Calculated properties

formula & system & method & remark & result \\
\hline
zincblende gallium phosphide & As$_{\mathrm{Ga}}$ center, charge-neutral & DFT-HSE06 & from a small supercell, whose images affect the defect strongly; the force constants are rough & stretching force constant between As and P (the 4 nearest P) 4.2 eV/Å² \\
isolated neutral S–Lu atom pair & lowest-energy state found, with respect to the isolated atoms & scalar-relativistic ωB97M-V & not checked against measurements & interaction energy (0.25 Å apart) 10557.8 eV; interaction energy (0.3 Å apart) 6698.2 eV; interaction energy (0.35 Å apart) 4472.6 eV; interaction energy (0.4 Å apart) 3102.6 eV; interaction energy (0.45 Å apart) 2200.8 eV; interaction energy (0.5 Å apart) 1580.5 eV \\
bare Cu(111) substrate & ordered monolayer of the phosphonic acid C12H11O3P (R-PO(OH)2 → RPO3H* + ½ H2, R = biphenyl-4-yl) & BEEF-vdW on rev-vdW-DF2 geometries & not checked against measurements; a small difference, which magnifies errors & reaction energy per added molecule (on going from 3.64 to 4.55 per nm², negative if favourable) -0.6 eV; reaction energy per added molecule (on going from 4.55 to 5.21 per nm², negative if favourable) 7.2 eV \\
elementary step cyclo[CH$_{2}$CH$_{2}$CH$_{2}$CH$_{2}$CH]* → cyclo[CH$_{2}$CH$_{2}$CH$_{2}$CHCH]* + H* on ScSi(010) (Sc/Si termination, lattice parameters c < a < b) & - & harmonic transition-state theory on optB88-vdW//rev-vdW-DF2 & the same calculation in rev-vdW-DF2 missed its lab check on barriers; the program warned about an electronic state & log10 of the forward rate constant in s⁻¹ (200 °C) 7.0; log10 of the forward rate constant in s⁻¹ (300 °C) 8.1; log10 of the forward rate constant in s⁻¹ (400 °C) 8.9; log10 of the backward rate constant in s⁻¹ (300 °C, per site at unit coverages) 9.1 \\
1T-PtS$_{2}$ (monolayer, free-standing), defect: F adatom & - & r2SCAN+rVV10 & such values missed their lab check & transition level above valence band (+1/0) 0.88 eV; transition level below conduction band (+1/0) 1.19 eV; transition level relative to the vacuum level (+1/0) -5.80 eV; transition level above valence band (0/-1) 1.53 eV; transition level below conduction band (0/-1) 0.54 eV; transition level relative to the vacuum level (0/-1) -5.15 eV \\
hydroxylated α-Al2O3(0001), with 15.3 bridging OH per nm² & P atom (bonded to 5 F, and to O of the surface) of intact adsorbed PF5, coverage 0.73 per nm² & r2SCAN on r2SCAN+rVV10 geometries & at best metastable, as a reacted form is lower; a bond of the surface opens & Bader charge of P (ground state) 3.87 e; Bader charge of P (with the core hole, counting its charge) 3.58 e; adsorbate's gain of Bader electrons with the core hole (which overstates the charge transfer) 0.40 \\
gas-phase ion-pair formation e⁻ + TiCp2Me → TiCpMe⁺ + Cp⁻ + e⁻ & - & ωB97M-V//ωB97X-D3(BJ) & not checked against measurements & thermochemical threshold energy at 0 K 8.33 eV \\
Si$_{0.5}$Ge$_{0.5}$(100)-(2×1) with one H per dimer atom & etch step H2O2(g) → H2O (near the surface, with no covalent bond to it) + O (on its neighbour Si and a further Si), with the surface's Si-Si parted (the first reaction of H2O2 near the Ge-Si back bond of (*Si)2(*SiH)GeH), at a site where one Si atom starts bonded to Si at 2.35, Ge at 2.38, Ge at 2.40, Ge at 2.41 Å, 1.22 nm² cell & RPBE//r2SCAN+rVV10 & r2SCAN+rVV10 missed its lab check on barriers; another bond may react more easily; one random arrangement of the alloy & activation barrier (from the adsorbed state) 0.73 eV; transition-state energy (relative to the separated reactants) 0.85 eV; reverse barrier 4.91 eV; overall barrier (largest rise from any state to a later one) 0.85 eV \\
amorphous SiO$_{2}$ surface bearing 4.1 OH groups per nm² & reaction O-[C4H12NSi]* + Hf(OiPr)4 → O-Hf(OiPr)3* + [C4H12NSi]OiPr (Hf(OiPr)4 = tetraisopropoxohafnium) at a full inhibitor layer of bis(dimethylamino)dimethylsilane (bound by SiMe2(NMe2)2 + H* → SiC4H12N* + C2H7N; 2.1 per nm²), lateral cell area 1.45 nm², under 10 Pa of gas & transition-state theory on ωB97M-V//r2SCAN+rVV10 & not checked against measurements; an unconfirmed saddle; one patch of a glass that a learned potential made; the slab has a lower form; with estimated vibrations & log10 of the net rate per site in s⁻¹, ignoring competing reactions (150 °C) -8.4; log10 of the net rate per site in s⁻¹, ignoring competing reactions (250 °C) -7.7; log10 of the net rate per site in s⁻¹, ignoring competing reactions (350 °C) -7.3 \\
SiO$_{2}$ on the {0001} faces of 4H-SiC & Si atom (bonded to 2 O at 1.64 Å and 2 C at 1.88 to 1.91 Å; bonded to the added C; 1.2 Å into the amorphous SiO2 from the interface at the C face (000-1) of 4H-SiC) at interstitial C (charge 0; 2.2 Å into the amorphous SiO2 from the interface at the C face (000-1) of 4H-SiC) in a stack & PBEsol ΔSCF on HSE06 geometries & atoms' shifts narrowly missed their lab check; one small model of the interface; atoms move off their sites; the frozen core made Si's shifts 12% too large in test molecules & core-level Si 2p binding-energy shift (relative to the same atom without the defect) -0.62 eV; initial-state part of the Si 2p shift (relative to the same atom without the defect) -0.30 eV; final-state (screening) part of the Si 2p shift (relative to the same atom without the defect) -0.32 eV \\
Mg-doped wurtzite ZnO with Mg on 50% of cation sites & (0001) thin film under 0% biaxial strain, one quasirandom Zn$_{24}$Mg$_{24}$O$_{48}$ supercell & DFT (LDA) & the same calculation in r2SCAN+rVV10 missed its lab check & optical permittivity perpendicular to c 3.68; optical permittivity along c 3.77 \\
rutile TiO2 with 3 Ga for Ti and 1 interstitial Ga in 16 formula units & lowest arrangement found, stress-free, space group P1, the ideal rutile cell's axes a ≤ b & r2SCAN+rVV10 & not checked against measurements; the rutile cell can't hold a distortion that may lower it & lattice constant a 4.598 Å; lattice constant b 4.696 Å; lattice constant c 2.941 Å; volume per formula unit 31.75 Å³; largest deviation of a cell angle from 90° 0.8 degrees \\
gaseous CuCp2 & name: bis(cyclopentadienyl)copper & B2GP-PLYP-D3(BJ)//ωB97X-D3(BJ) & not checked against measurements & vertical ionization energy 6.41 eV; adiabatic ionization energy (the cation is rearranged) 5.57 eV; vertical electron affinity 2.15 eV; anion vertical detachment energy (the anion is rearranged) 3.12 eV \\
isolated neutral K–Rb atom pair & sign convention: + for a positive Rb end, state: lowest found & scalar-relativistic r2SCAN & - & dipole moment (0.6 Å apart) -0.05 D; dipole moment (0.7 Å apart) 0.20 D; dipole moment (0.8 Å apart) 0.20 D; dipole moment (0.9 Å apart) 0.25 D; dipole moment (1 Å apart) 0.80 D; dipole moment (1.1 Å apart) 0.79 D \\
NaCl-type GaN with 16.7% Mg and 8.33% Nb substitution on the cation sublattice & cell and ions relaxed to zero stress, single Ga$_{36}$Mg$_{8}$Nb$_{4}$N$_{48}$ SQS cell & DFT (LDA) & not checked against measurements & lattice constant a 4.229 Å \\
reaction MoO$_{2}$Br$_{2}$* + SiH$_{3}$* → MoO$_{2}$Br* + SiH$_{3}$Br* on the Si-terminated tetragonal MoSi$_{2}$(112) surface & - & rev-vdW-DF2 & this method missed its lab check & activation barrier from the separately adsorbed reactants 1.05 eV \\
bare TiN(100) & reaction [C4H9S]* + MoOCl4 → Cl* + [C4H9S]MoOCl3 at a full inhibitor layer of butanethiol (bound by BuSH → C4H9S* + ½ H2; 5.6 per nm²), 1.78 nm² cell, gas at 10 Pa & transition-state theory on r2SCAN+rVV10 & not checked against measurements; from a constrained structure, not a true saddle; the products lie above the transition state; the reference layer relaxed to a lower form; the top may be a constrained point on the way into the layer; with estimated vibrations & log10 of the reaction probability per collision (400 °C) -11.3 \\
3-atom Sn cluster on the bare GaN(10$\bar{1}$0) surface & lowest-energy geometry found, no chemical reaction with the support & rev-vdW-DF2 & the same calculation in r2SCAN+rVV10 missed its lab check; the program warned about an electronic state & binding energy per atom against free atoms (positive if bound) 3.34 eV \\
gas-phase reaction Hf(CH3O)3Cp + cyclo[CH2SiH2CH2SiH2] → Hf(CH2SiH2CH2SiH2OCH3)(CH3O)2Cp & second reactant: a molecular model of a carbosilane ring of two Si; surface modeled: a low-k organosilicate & transition-state theory with Eckart tunneling on ωB97M-V//ωB97X-D3(BJ) & not checked against measurements & log10 of the rate constant in cm³ molecule⁻¹ s⁻¹ (100 °C, high-pressure limit) -23.6; log10 of the rate constant in cm³ molecule⁻¹ s⁻¹ (200 °C, high-pressure limit) -22.2; log10 of the rate constant in cm³ molecule⁻¹ s⁻¹ (300 °C, high-pressure limit) -21.3; log10 of the rate constant in cm³ molecule⁻¹ s⁻¹ (400 °C, high-pressure limit) -20.6 \\
wurtzite aluminum nitride & H$_{\mathrm{i}}$-v$_{\mathrm{Al}}$ pair, charge -1, spin 1/2, about Cs symmetry, nucleus: N with 3 Al at 1.87 Å, with the most spin & PBEsol on HSE06 geometries & - & isotropic ¹⁴N hyperfine coupling a 16.9 MHz; axial ¹⁴N hyperfine coupling b (A∥ = a + 2b) 26.1 MHz; quadrupole coupling eQVzz/h of ¹⁴N 3.64 MHz; net spin on the atom (in its Voronoi cell) 0.565 electrons \\
Ta on Mo's site in amorphous MoN & mean over sites & PBEsol on r2SCAN geometries & not checked against measurements; a learned potential made the glass; only 2 sites gave a value; sites were chosen for an easy hop of the host's atom & binding energy to a neighbouring Mo vacancy (positive if they attract) 0.24 eV; activation energy of the vacancy hop relative to Mo's own (barrier difference less binding) -0.57 eV \\
the gas-phase dissociation CoS⁺ → Co⁺ + S & - & ωB97M-V//ωB97X-D3(BJ) & not checked against measurements & dissociation energy at 0 K 2.53 eV \\
the gas-phase reaction ZnMe(OtBu) → Zn(OtBu) + Me & - & ωB97M-V//PBE0-D3(BJ) & this method missed its lab check & bond dissociation enthalpy at 298 K 319.4 kJ/mol; Gibbs energy of reaction at 298 K and 1 bar 277 kJ/mol; Gibbs energy of reaction at 500 K and 1 bar 246 kJ/mol; Gibbs energy of reaction at 700 K and 1 bar 215 kJ/mol \\
reaction SnH$_{2}$F(g) + e⁻ → SnH$_{2}$⁺(g, loosely bound complex) + F⁻(g) + e⁻ & - & CCSD(T)//ωB97X-D3(BJ) & not checked against measurements & thermochemical threshold energy at 0 K 8.26 eV \\